DFT results

DFT (r2SCAN) run on Hf19C12Te5 in P3m1 finished: formation energy = -0.92 eV/atom
py-sc-fermi, on r2SCAN+rVV10's energies with HSE06's band edges run on platinum titanium sulfide (PtTiS4) in P-3m1, put: donor, on: anion, density: saturated, kelvin: 300, level: hse06-edges finished: log10 of the free electrons per cm³ at 300 K = 20.9, log10 of the dissolved donor atoms per cm³ = 20.9, Fermi level at 300 K, below the conduction-band bottom = -0.09 eV
DFT (r2SCAN) run on NiPSe (100) surface in P213, NM calculation finished: surface energy = 0.50 J/m2
DFT (r2SCAN) run on ordered CuAuTe2.5Se0.5 in Pmmn finished: formation energy = 0.00 eV/atom
DFT (r2SCAN) run on NbPd2 in I4/mmm finished: density = 10.64 g/cm³, energy above competing phases = 47 meV/atom, cohesive energy = 5.27 eV/atom, states at Fermi level = 0.57 per eV per atom
r2SCAN+rVV10 run on UVO3(AsO4)(SeO4) in P-1, (001) surface plane, atoms: as cut finished: semilocal ionisation energy = 8.36 eV, semilocal electron affinity = 6.42 eV
r2SCAN+U run on La16Ni7VO24F16 in P1 finished: volume = 13.6 Å³/atom
DFT (r2SCAN) run on lanthanum hafnium niobium nitride (La2Hf3Nb2N7) in Pm finished: bulk modulus = 222 GPa